Simulation summary

| crystal | space group | case | functional | remark | average DOS within approximately ±0.4 eV of the Fermi level [states/eV per atom] |
|---|---|---|---|---|---|
| TiW3S4Se4 | P3m1 | - | r2SCAN+D3(BJ) | - | 0.127 |
| BaBiO3 | Pm-3m | 4.5 GPa | PBEsol | doubtful: the cells may differ in a second way, such as a distortion that only some of them made, so their differences needn't come from the stated change | 0.141 |